{"compound": "(Zn, Hf)-codoped w-Al₀.₇₅Sc₀.₂₅N with Zn on 4.17% and Hf on 4.17% of cation sites", "system": "σ = 0, monodomain, single SQS configuration, Al₃₂Sc₁₂Hf₂Zn₂N₄₈", "method": "LDA", "remark": "the same calculation in r2SCAN+rVV10 missed its lab check", "33 component of the piezoelectric strain tensor d [pm/V]": 24.1, "31 component of the piezoelectric strain tensor d [pm/V]": -8.9, "15 component of the piezoelectric strain tensor d [pm/V]": -3.2, "clamped-film piezoelectric coefficient d33,f along c [pm/V]": 12.47}
{"compound": "(Sr, Ge)-codoped w-GaN with Sr on 8.33% and Ge on 8.33% of cation sites", "system": "σ = 0, monodomain, single SQS configuration, Ga₄₀Sr₄Ge₄N₄₈", "method": "r2SCAN+rVV10", "remark": "this method missed its lab check", "33 component of the piezoelectric strain tensor d [pm/V]": 3.4, "31 component of the piezoelectric strain tensor d [pm/V]": -1.6, "15 component of the piezoelectric strain tensor d [pm/V]": -4.4, "clamped-film piezoelectric coefficient d33,f along c [pm/V]": 2.46}
{"compound": "wz-ZnO with Mg on 25% of all cation sites, added plane by plane to adjacent (0001) layers", "system": "Zn₃₆Mg₁₂O₄₈ supercell, zero stress, monodomain", "method": "PBEsol", "remark": "the same calculation in r2SCAN+rVV10 missed its lab check", "33 component of the piezoelectric strain tensor d [pm/V]": 13.6, "31 component of the piezoelectric strain tensor d [pm/V]": -6.3, "15 component of the piezoelectric strain tensor d [pm/V]": -12.3, "clamped-film piezoelectric coefficient d33,f along c [pm/V]": 6.96}
{"compound": "Hf₀.₅Zr₀.₅O₂:Te (Pca2₁, Te on 6.25% of cation sites)", "system": "cell and ions relaxed to zero stress, single Hf₁₅Zr₁₅Te₂O₆₄ SQS cell, single-domain state, 1 along the long axis, 3 along P measured from the fluorite phase", "method": "HSE06", "remark": "not checked against measurements", "33 component of the piezoelectric strain tensor d [pm/V]": -0.8, "31 component of the piezoelectric strain tensor d [pm/V]": -4.6, "32 component of the piezoelectric strain tensor d [pm/V]": -1.5, "15 component of the piezoelectric strain tensor d [pm/V]": -3.9, "24 component of the piezoelectric strain tensor d [pm/V]": 6.2, "clamped-film piezoelectric coefficient d33,f along c [pm/V]": -2.53}